Formula & Symmetry & System & Theory & Remark & Result \\
\hline
aqueous Si-O scission with HF as the etching species (Si(OH)$_{2}$F-OSiH$_{3}$ cluster for SiO$_{2}$) & - & associative path, 1 extra explicit water, 1 M etchant & ωB97M-V/C-PCM//B3LYP-D4 & this method missed its lab check & Gibbs free energy of the reactant complex relative to the separated reactants at 25 °C 21.7 kJ/mol; Gibbs free energy of the first transition state (Si-F bond formation and 2 H transfers) relative to the separated reactants at 25 °C 63.4 kJ/mol; free-energy difference at 25 °C (first intermediate, an adduct, minus separated reactants) 20.7 kJ/mol; Gibbs free energy change from the isolated reactants to the second transition state (involving 2 H transfers) at 25 °C 65.9 kJ/mol; free energy of intermediate 2 (an adduct) with respect to the isolated reactants at 25 °C 35.8 kJ/mol; Gibbs energy ΔG of the post-reactive complex relative to the reactants at infinite separation (25 °C) 13.5 kJ/mol \\
Ru$_{2}$Si & Pnma & unsupported nanowire of diameter 0.61 nm with its axis along [010], made, wire stoichiometry Ru$_{6}$Si$_{3}$, 9 atoms in the 1D unit cell, temperature 300 K, axial current flow & r2SCAN meta-GGA & not checked against measurements; magnetic here, unlike the bulk, perhaps spuriously; a lower magnetic state may have been missed & Sharvin conductance 2.09 G₀; G$_{ballistic}$/A 0.555 ×10¹⁵ S/m²; (G$_{bal}$/A)/(G$_{bal}$/A)_bulk 0.736; conductivity ratio σ/σ$_{bulk}$ assuming equal, constant relaxation times 0.925; majority-spin fraction of the ballistic conductance 52 % \\
magnesium oxide (MgO) & - & nitrogen on the oxygen site paired with gallium on the magnesium site, charge +1, spin 1/2, about C2v symmetry, nucleus: O with 6 Mg at 2.10 to 2.14 Å, 2.92 Å from the atom with the most spin, mean of 2 alike & r2SCAN on HSE06 geometries & - & e²qQ/h for ¹⁷O -1.01 MHz; local spin population from Voronoi analysis 0.055 electrons \\
amorphous In-Zn oxide (In:Zn = 1:3) & - & hydroxyl's O at an O vacancy holding two H (charge +2) & r2SCAN ΔSCF & a learned potential made the glass; without the cell's charged background, about 0.2 eV higher per unit of positive charge & site-averaged O 1s CLS (7 sites, site BE minus mean O BE in the defect-free film) 1.72 eV; ΔBE(O 1s) relative to the O mean in the defect-free film (min of 7 sites) 1.31 eV; O 1s core-level binding energy shift relative to the O average in the defect-free film (maximum over 7 sites) 2.14 eV \\
(0001) surface of β-Si$_{3}$N$_{4}$ bearing 6.0 NH$_{2}$ and 6.0 NH per square nanometer & - & band of the symmetric C-H stretch of CH3 bonded to N (3 modes per cell) at the reacting site before the step N-Hf(NH2)(NMe2)2* + NH3 → N-Hf(NH2)2(NMe2)* + HNMe2 (earlier: Hf(NMe2)4 binds at N-H and loses NMe2 as HNMe2, then NH3 replaces the grafted group's NMe2 with NH2, releasing HNMe2), 1.5 nm² per periodic cell & DFT (PBEsol) & - & mean length of the bonds involved in the stretch 1.115 angstrom \\
gallium antimonide (GaSb) & - & hafnium on the gallium site, defect charge of +1 & r2SCAN meta-GGA & - & off-center displacement of Hf 0.00 angstrom \\
SiO$_{2}$ on (001)-oriented Si & - & added P atom (bonded to 4 Si at 2.33 to 2.36 Å; 3.7 Å into the Si from the interface) at P on Si's site with added H (charge +2; 2.7 Å into the Si from the interface) in a stack & PBEsol ΔSCF on HSE06 geometries & atoms' shifts narrowly missed their lab check; one small model of the interface & Si-VBM-referenced P 2p3/2 binding energy E$_{b}$ with single-line calibration to experiment 130.64 eV \\
PbF$_{2}$ (bulk) & Fm-3m & etch reaction PbF2(s) + 2 H(Me2amd)(g) → Pb(Me2amd)2(g) + 2 HF(g) (Me2amd = N,N'-dimethylacetamidinate) & rev-vdW-DF2//r2SCAN+rVV10 & only r2SCAN+rVV10 has a lab check's verdict & overall reaction energy per atom removed 2.81 eV \\
cubic diamond (carbon) & - & native carbon interstitial, spin-polarized, total moment 1 μB at charge state -1 and 0 μB at charge state -2, not the lowest-energy structure but a metastable one at charge state -1 & r2SCAN meta-GGA & one charge would lose its carrier to a band; such values missed their lab check & relaxation energy in charge state -1, from the equilibrium geometry of charge state -2 0.07 eV; Huang–Rhys factor on the q = -1 potential energy surface, starting from the q = -2 structure 0.85; ħω_eff, charge state q = -1, along the -1/-2 configuration coordinate 86 meV; relaxation energy in charge state -2, from the equilibrium geometry of charge state -1 0.07 eV; Huang–Rhys factor on the q = -2 potential energy surface, starting from the q = -1 structure 0.84; ħω_eff, charge state q = -2, along the -1/-2 configuration coordinate 86 meV \\
near-interface regular Ge-Ge bond in GeO$_{2}$ on Ge(001) & - & 0.8 Å into the Ge from interface 2, at a site bonded to 3 Ge + 1 O & TASK & one site in one model; shallow levels aren't counted & charge state stable for all Fermi levels in the Ge band gap 0.00 e \\
ZrN & Fm-3m & in compression along [100], other stresses relaxed & r2SCAN meta-GGA & past the first instability in r2SCAN & transverse strain along [010] at 14% compressive strain 3.2 %; transverse strain along [010] at 16% compressive strain 3.9 %; transverse strain along [010] at 18% compressive strain 4.8 %; transverse strain along [010] at 20% compressive strain 5.8 %; transverse strain along [010] at 22% compressive strain 7.2 %; transverse strain along [010] at 23% compressive strain 9.0 % \\
N vacancy with added F near the interface of Si$_{3}$N$_{4}$ on the polar faces of GaN & - & 1.2 Å deep in a-Si$_{3}$N$_{4}$ on Ga-face GaN (0001), interface 1 & HSE06 hybrid DFT & one site in one model; a metastable level; this method missed its lab check & (+2/+1) charge transition level above the VBM of GaN 2.61 eV; (+1/0) charge transition level above the VBM of GaN 2.01 eV \\
reaction WOCl4(g) + CH3OH(g) → W(s) + CO(g) + 1/2 O2(g) + 4 HCl(g) & - & - & optB88-vdW//rev-vdW-DF2 & this method missed its lab check, putting depositions too far uphill & reaction energy from total electronic energies 5.58 eV; ΔG$_{rxn}$ (200 °C, each gas at 1 bar) 2.87 eV; ΔG$_{rxn}$ (300 °C, each gas at 1 bar) 2.40 eV; ΔG$_{rxn}$ (400 °C, each gas at 1 bar) 1.93 eV \\
titanium diboride (TiB$_{2}$) & P6/mmm & vacancy-mediated migration of yttrium, on the Ti sublattice, in a pair with one Ti vacancy & r2SCAN meta-GGA & - & Q$_{B}$(Y, TS) from Bader charge analysis 1.53 e; magnetic moment of Y at the transition state 0 μB; defect relaxation volume in the saddle-point configuration 14.5 Å³; shortest Y–B separation in the transition-state geometry 2.44 angstrom; shortest Y–Ti separation in the transition-state geometry 3.00 angstrom \\
a-In-Zn-O (cation ratio In:Zn = 1:5) & - & O atom (bonded to 2 In and 3 Zn; 3.92 Å from the defect) at interstitial H (charge +1; as a hydroxyl; nearest metals Zn at 2.3 Å, Zn at 2.4 Å, In at 2.5 Å, In at 2.7 Å and Zn at 2.9 Å) & LAK on r2SCAN geometries & such values missed their lab check; a learned potential made the glass; the sign means little, as η is near 1 & ¹⁷O C_Q -0.93 MHz \\
ordered Ga$_{0.875}$Al$_{0.125}$As & F$\bar{4}$3m & interstitial ruthenium, alloy with ordered site occupancies & r2SCAN with HSE06 band edges & a lower state may be missing; a charge may not be stable & q$_{max}$ (stable charge states) 2 e \\
anatase TiO$_{2}$(001) surface hydroxylated with 4.7 singly coordinated (terminal) OH per nm² & - & reaction O-H* + O-TiBr3* → (O)2TiBr2* + HBr (later ligand exchange; following O-H* + TiBr4 → O-TiBr3* + HBr; the grafted Ti is bonded to one O and one OH of the surface), in-plane supercell area 1.28 nm² & r2SCAN+rVV10 & - & transition-state interatomic distance of the H–Br bond made in the reaction 1.78 angstrom; TS bond length of the O–H bond that is cleaved 1.12 angstrom; TS bond length of the Ti–Br bond that is cleaved 3.46 angstrom; lower-bound estimate of the transition structure's imaginary frequency 50 1/cm \\
ordered Hf$_{0.5}$Zr$_{0.5}$O$_{2}$ & Cmmm & strontium on the hafnium site & DD-RSH-CAM & - & d$_{NN}$(Sr–O) at q = +1 2.23 angstrom; off-center distance of the Sr dopant, charge state +1 0.44 angstrom; d$_{NN}$(Sr–O) at q = -1 2.30 angstrom; off-center distance of the Sr dopant, charge state -1 0.12 angstrom; d$_{NN}$(Sr–O) at q = -2 2.31 angstrom; off-center distance of the Sr dopant, charge state -2 0.00 angstrom \\
FeSi-type ruthenium monosilicide & - & interstitial lithium & HSE06 hybrid DFT & an unsure finite-size correction; a lower state may be missing; spin-orbit coupling matters here, and is left out; a less sure level; a level near a band edge may be too shallow; the carriers may be the host's own; this method missed its lab check & (0/+1) charge transition level above the VBM 0.47 eV; (0/+1) charge transition level below the CBM 0.27 eV \\
the reaction Hf(NH2)F4* → HfF4* + NH2* on Hf/N-terminated HfN(100) & - & - & optB88-vdW//rev-vdW-DF2 & the same calculation in rev-vdW-DF2 missed its lab check & activation energy (E$_{a}$) relative to the adsorbed reactant state 1.32 eV \\
In-Ga-Zn oxide (amorphous, 1:4:1 metal atomic ratio) & - & O atom (of a hydroxyl; neighbours Ga at 1.96 Å (which has 6 O), Zn at 2.01 Å (4 O), Ga at 2.13 Å (5 O); H at 0.983 Å; 0.98 Å from the defect) at interstitial H (charge -1; as a hydroxyl; nearest metals Zn at 2.4 Å, Ga at 2.4 Å, Ga at 2.4 Å, Ga at 2.5 Å and Ga at 2.7 Å) & LAK on r2SCAN geometries & such values missed their lab check; a learned potential made the glass; metals trap two of the electrons, and in HSE06 such forms are almost never as stable as charge +1; includes a lasting rearrangement of the glass & ¹⁷O C_Q -4.85 MHz; EFG asymmetry parameter η 0.04 \\
release of adsorbed cyclopentadienyl and SiCl$_{3}$ from cyclo[CH(SiCl$_{3}$)CHCHCHCH]* on Si-terminated ZrSi$_{2}$(021) (axis setting c < a < b) & - & - & rev-vdW-DF2 & - & breaking Si-C bond distance at the TS 2.49 angstrom; abs(ν$_{imag}$) at the TS, rigid slab 147 1/cm; net atomic Bader charges summed over the adsorbate in the transition state -1.15 e; ZPE correction to the forward barrier -0.08 eV \\
substitutional F on the O site in amorphous Ga-Zn-O (Ga:Zn = 1:5) & - & site-averaged & DD-PBE0 & a learned potential made the glass; not checked against measurements; a lower hop is often missed; one hop doesn't show how mobile it is & lowest single-hop migration barrier of F, charge +1 1.40 eV \\
interstitial F near the interface of amorphous Al2O3 on amorphous InGaZn4O7 & - & 3.7 Å into the amorphous Al2O3 from interface 1, bonded to 1 Al at charge +1, bonded to 2 Al at charge -1 & HSE06 hybrid DFT & one site in one model; the glass itself may hold the carrier; includes a wider rearrangement of the stack; involves a charge at which the stack's own anions bond to each other; the defect moves or rebonds away from this site; its depth differs with its charge; this method missed its lab check & +1/-1 trap level above the valence band edge of amorphous InGaZn$_{4}$O$_{7}$ 0.90 eV; (+1/-1) charge transition level below the CBM of amorphous InGaZn$_{4}$O$_{7}$ 1.57 eV; +1/-1 trap level above the valence band edge of amorphous Al$_{2}$O$_{3}$ 0.96 eV; (+1/-1) charge transition level below the CBM of amorphous Al$_{2}$O$_{3}$ 4.47 eV \\
4H-silicon carbide & - & gallium on the silicon site paired with beryllium on the silicon site, 4H polytype, charge 0, spin 1/2, on the hexagonal site of Si and the hexagonal site of Si, about C1 symmetry, nucleus: Si with 4 C at 1.86 to 1.90 Å, 1.86 Å from the atom with the most spin & r2SCAN on HSE06 geometries & not fully relaxed; probably depends on the cell's size & local spin population from Voronoi analysis -0.001 electrons \\
free-standing rock-salt (Fm-3m) AlN(110) slab with 10 cation layers & - & 2×2 slab, coverage of 5 H$_{2}$O per 46 Å² on each face & r2SCAN+rVV10 & not checked against measurements & energy with respect to bulk wurtzite (P63mc) and gas-phase H$_{2}$O at 0 K -102.1 meV per cation; parent bulk energy referenced to wurtzite (P63mc) 289.1 meV per cation \\
ordered Mg$_{0.5}$Zn$_{0.5}$O & Pmc2$_{1}$ & molybdenum on the magnesium site, alloy with ordered site occupancies & r2SCAN with HSE06 band edges & an unsure finite-size correction & zero-phonon line (ZPL) for electron capture at q = +3 2.55 eV; Franck-Condon shift d$_{FC}$ for capture of an electron by a center of charge +3 0.96 eV; ⟨ħω⟩ (e⁻ capture, initial q = +3) 78 meV; lower-bound Huang-Rhys factor for capture of an electron by the defect with charge +3 12.3; classical CC-diagram barrier to nonradiative electron trapping by a defect of charge +3 0.65 eV; luminescence band width at room temperature for capture of an electron by the defect with charge +3 0.68 eV \\
adsorbate-free Cu(111) & - & surface Cu atom (bonded to 9 Cu, and to Si of the adsorbate; 0.1 Å above the adsorbate-free surface's top heavy atom) beside the adsorbed product of the step SiH2* → SiH* + H* (earlier: SiH4 dissociates at its bond to H, then the fragment gives H to the face), surface coverage 1.14 nm⁻² & PBEsol ΔSCF on r2SCAN+rVV10 geometries & its lab check passed, but had no case like this; the product may have lower forms & Cu 2p3/2 core-level binding energy relative to E$_{F}$ (calibrated against one experimental peak) 932.71 eV; Cu 2p3/2 relative binding energy (substrate line set to zero) -0.10 eV \\
α-cristobalite SiO$_{2}$(101) slab terminated by 4.9 single Si–OH groups per nm² of surface & - & etch step (*O)3Si(CH3) + Cl(g) → (*O)3Si(CH2•) + HCl(g) (Cl• taking H), A$_{cell}$ = 1.63 nm² & HSE06-D3(BJ)//r2SCAN+rVV10 with a ωB97M-V cluster correction & r2SCAN+rVV10 missed its lab check on barriers; semilocal DFT tends to lower or remove radicals' barriers; without the halogen atom's spin-orbit coupling & TS energy relative to isolated reactants -0.02 eV \\
lone vanadium adatom on suspended monolayer 1H-MoSe$_{2}$ with one Mo vacancy and its entire first Se coordination shell of six atoms also vacant & - & - & r2SCAN+rVV10 & this method missed its lab check; includes a lasting relaxation of the sheet; the empty opening is metastable & −ΔE$_{ads}$ at the most stable site, relative to the free atom 6.79 eV; relative energy of the deepest site (zero: V atom in its bulk) -1.88 eV; relative energy of the deepest site (zero: adatom on pristine sheet) -4.81 eV \\
amorphous InGaZnO$_{4}$ with a low mass density of 5.24 g cm⁻³ & - & O atom (neighbours Ga at 1.84 Å (which has 4 O), Zn at 1.85 Å (3 O), Zn at 1.90 Å (3 O); 2.82 Å from the defect) at an O vacancy (charge 0; the missing O was bonded to 1 In and 3 Zn; nearest metals Zn at 1.8 Å, In at 1.9 Å, Zn at 2.3 Å and Zn at 2.7 Å) & r2SCAN with half a core hole & such values missed their lab check; a learned potential made the glass & change in oxygen K-edge X-ray absorption onset energy from that of the same atom without the defect 0.04 eV; O K-edge absorption centroid shift relative to the same atom without the defect -0.03 eV \\
wurtzite GaN & P63mc & F on N's site next to Mn on Ga's site, charge -1, spin 5/2, about C1 symmetry, nucleus: Ga with 3 N at 2.00 to 2.06 Å, 3.08 Å from the atom with the most spin & HSE06 hybrid DFT & the isotropic part lacks core polarization & smallest-magnitude principal value of the ⁶⁹Ga hyperfine tensor -7.58 MHz; intermediate-magnitude principal value of the ⁶⁹Ga hyperfine tensor -9.11 MHz; principal value of A(⁶⁹Ga) with the greatest magnitude -9.78 MHz \\